At the r²SCAN level, Ba$_{2}$RhCuGa$_{6}$ (space group No. 166) shows a bulk elastic modulus of 68 GPa.